| formula | symmetry | system | method | largest atomic magnetic moment from PBEsol+U+V [μB] |
|---|---|---|---|---|
| Fe4Ac3LaO12 | Pm | element: Fe | PBEsol+U+V (U and V by linear response) | 3.87 |